Computed values

When a regular Si-N bond near the interface of nitrided SiO2 on the polar faces of 4H-SiC (1.6 Å into the amorphous SiO2 from interface 1, the Si face, (0001), of 4H-SiC against nitrided SiO2, total charge 0, reaction: Si-N + H2O → Si-OH + H-N) is calculated with r2SCAN + harmonic transition-state theory (remark: one path at one site in one model; may include a change elsewhere in the stack; only H's modes are counted; no tunnelling; not checked against measurements), the H/D KIE for the forward step at 125 °C is 3.6, the H/D KIE for the forward step at 400 °C is 2.3, the KIE (kH/kD) of the reverse reaction at 125 °C is 3.1 and the KIE (kH/kD) of the reverse reaction at 400 °C is 2.1.
We ran r2SCAN-D4//rev-vdW-DF2 on solid Ga2(tBu)4(CH5N2)2 (CH5N2 has SMILES C[N-]N) (molecular crystal, space group P21/c, 2 formula units per primitive cell, hypothetical packing copied from the Al analogue, an ordered model of a disordered crystal) (remark: the same calculation in rev-vdW-DF2 missed its lab check on differences between like compounds; melting and decomposition are ignored; this method overstates metal-organics' vapor pressures, on average over tenfold) and found that its log10 of the 25 °C saturation vapor pressure in Pa is -3.0, its log10 of the 125 °C saturation vapor pressure in Pa is 2.1, its log10 of the 175 °C saturation vapor pressure in Pa is 3.7, its log10 of the 225 °C saturation vapor pressure in Pa is 5.0 and its sublimation temperature at 1 Torr vapor pressure is 400 K.
When a fluorine–gallium defect pair (F_i–Ga_Zr) in monoclinic zirconia [P21/c, No. 14] (charge -1, spin 1/2, about C1 symmetry, nucleus: Zr with 8 O at 2.05 to 2.36 Å, 2.22 Å from the atom with the most spin) is calculated with DFT-HSE06 (remark: this charge is never the stable one), the quadrupolar coupling constant of ⁹¹Zr is 23.7 MHz, the η_EFG is 0.64, the Voronoi spin population of the atom is -0.016 electrons, the local s-channel spin population (PAW-sphere projection) is -0.003 electrons, the p-orbital spin population in the atom's PAW sphere is -0.001 electrons and the d-projected spin magnetization within the atom's PAW sphere is -0.012 electrons.
When an O vacancy holding one H in amorphous Sn-Zn oxide (Sn:Zn = 2:1) (mean over sites) is calculated with HSE06 (relaxed in HSE06) (remark: a learned potential made the glass; not checked against measurements), the reaction energy per H for filling the vacancy from H2 gas (negative = favorable), charge state 0 when empty and +1 when filled, Fermi level at the CBM is -0.61 eV and the reaction energy per H for filling the vacancy from H2 gas (negative = favorable), charge state +2 when empty and +1 when filled, Fermi level at the CBM is -0.44 eV.
When the etch step (*Ge)2(*GeF)GeF + H2O(g) → (*Ge)2(*GeF)Ge(OH) + HF(g) (H2O replacing F) on F/Ge(100)-(2×1) with F-Ge-Ge-F dimers (1.28 nm² cell) is calculated with r2SCAN+rVV10 (remark: this method missed its lab check on barriers), the activation energy from the adsorbed state is 0.68 eV, the transition-state energy relative to the separated reactants is -0.08 eV, the Ea,rev (from adsorbed products) is 0.44 eV and the overall energy barrier (largest increase from any state to a subsequent one, including desorption) is 0.90 eV.
We ran DFT-PBEsol on randomly placed Re atoms on Mo sites in Mo [Im-3m] (25.0 per 100 lattice sites) and found that its rms displacement u_rms of atoms from their lattice sites is 0.02 Å and its maximum principal strain across cells, referenced to the volume-matched perfect crystal, with an uncertainty of up to 2 percentage points is 0.2 %.
We ran DFT-r2SCAN on tetragonal tin (Sn) [I41/amd, No. 141] (white-tin-type structure, in tension along [001], other stresses relaxed) (remark: this method missed its lab check; in r2SCAN an instability sets in before the peak) and found that its ideal tensile strength σ_ideal at the first Cauchy stress maximum is 4.03 GPa and its σ_ideal/E is 0.054.
We ran ωB97M(2) with measured sublimation enthalpies on the reaction Ni(CH2CHCH2)Cp(g) + 8 NH3(g) → Ni(s) + 8 HCN(g) + 13 H2(g) (remark: the same calculation in ωB97M-V missed its lab check) and found that its enthalpy of reaction at 298 K is 13.96 eV.
When a sulfur–lithium defect pair (S_N–Li_Ga) in gallium nitride (GaN) (charge 0, spin 1/2, about Cs symmetry, nucleus: Li with 3 N at 1.91 to 2.23 Å and 1 S at 2.25 Å, part of the defect, 2.23 Å from the atom with the most spin) is calculated with PBEsol on HSE06 geometries, the isotropic HFCC of ⁷Li is -4.61 MHz, the dipolar HFCC A_dip of ⁷Li (A∥ = A_iso + 2A_dip) is 2.15 MHz, the nuclear quadrupole coupling constant of lithium-7 is 0.36 MHz and the Voronoi spin population of the atom is 0.020 electrons.
We ran RPBE on r2SCAN+rVV10 geometries on a short-circuited W(110)/Hf0.5Zr0.5O2(001)/W(110) capacitor with a polar Pca2_1 film (8 cation planes thick, ordered alloy, bcc W strained to fit the film, abrupt single-domain model, polarization counted from cubic fluorite, with Pt in place of the metal of the electrode's first plane at its top interface, at the top electrode) (remark: the same calculation in r2SCAN+rVV10 missed its lab check; an electrode reconstructed; includes any change in the interface's bonding) and found that its Φn(P away from electrode) − Φn(P toward electrode) is -0.85 eV.
When a C atom (bonded to H and 2 C, and to Al of the surface; one of 2 alike) of adsorbed RuCp2 (with a ligand detached from its metal) on bare AlN(10-10) (coverage 1.08 per nm²) is calculated with HSE06 ΔSCF on r2SCAN+rVV10 geometries (remark: not checked against measurements; partly dissociated, with a bond stretched by over 18%), the core-level C 1s binding-energy shift (relative to C bonded to H, 2 C and Ru in gaseous RuCp2) is -0.70 eV.
We ran rev-vdW-DF2 on interstitially dissolved phosphorus just under the stepped (10-15) face of ruthenium (1.0 P atoms/nm², most stable site 2.15 to 4.3 Å deep) (remark: metastable, as a structure with a displaced host atom lies over 1 eV lower) and found that its P local vibrational mode (LVM) frequency, lowest of three, host frozen is 449 1/cm, its frequency ν of the second stiffest of the three localized P modes with the host held fixed is 506 1/cm and its P vib. freq. (fixed host, max. of 3 modes) is 514 1/cm.
We ran LAK on r2SCAN geometries on a Ga atom (neighbours O at 1.81, 1.86 and 1.93 Å; H at 1.58 Å; nearest metal Ga at 3.18 Å; 1.58 Å from the defect) at an O vacancy holding one H (charge -1; as H on metal; the missing O was bonded to 2 In and 1 Ga; nearest metals Ga at 1.6 Å, In at 2.4 Å, In at 2.5 Å, Ga at 3.2 Å and Ga at 3.4 Å) in amorphous In-Ga oxide (In:Ga = 1:2) (remark: such values missed their lab check; a learned potential made the glass; metals trap two of the electrons, and in HSE06 such forms are almost never as stable as charge +1; includes a lasting rearrangement of the glass; the sign means little, as η is near 1) and found that its nuclear quadrupole coupling constant C_Q of ⁷¹Ga is -22.1 MHz and its quadrupolar asymmetry is 0.94.
We ran DFT-PBEsol on randomly placed Cl atoms on Rh sites in RhAl [Pm-3m] (11.8 per 100 lattice sites, or 24% of the Rh sites) (remark: the lattice partly rebuilt itself on relaxing; a cell changed shape, which a film might not allow; not fully relaxed) and found that its shortest Cl–Cl distance is 2.69 Å, its minimum interatomic distance r_min for Cl-Rh pairs is 2.32 Å, its minimum interatomic distance r_min for Cl-Al pairs is 2.21 Å, its shortest Rh–Rh distance is 2.75 Å, its minimum interatomic distance r_min for Rh-Al pairs is 2.33 Å and its shortest Al–Al distance is 2.56 Å.
When gaseous W(CO)2(NO) (name: dicarbonyl(nitrosyl)tungsten) is calculated with G0W0@ωB97X-D3(BJ)//ωB97X-D3(BJ) (remark: not checked against measurements), the binding energy of occupied level 1 counted down from the HOMO, degenerate levels counted once is 7.0 eV, the binding energy of occupied level 2 counted down from the HOMO, degenerate levels counted once is 8.3 eV, the binding energy of occupied level 3 counted down from the HOMO, degenerate levels counted once is 8.7 eV, the binding energy of occupied level 4 counted down from the HOMO, degenerate levels counted once is 9.1 eV, the binding energy of occupied level 5 counted down from the HOMO, degenerate levels counted once is 14.5 eV and the binding energy of occupied level 6 counted down from the HOMO, degenerate levels counted once is 15.0 eV.
When a Zn atom (neighbours O at 1.90, 1.97, 1.99 and 2.09 Å; nearest metal Ga at 2.93 Å; 3.14 Å from the defect) at interstitial H (charge +1; as a hydroxyl; nearest metals Zn at 2.4 Å, Ga at 2.6 Å, Zn at 2.6 Å, Zn at 2.7 Å and In at 2.8 Å) in In-Ga-Zn oxide (amorphous, 5:1:6 metal atomic ratio) is calculated with LAK on r2SCAN geometries (remark: such values missed their lab check; a learned potential made the glass), the ⁶⁷Zn NQCC (C_Q) is 34.9 MHz and the quadrupolar asymmetry is 0.60.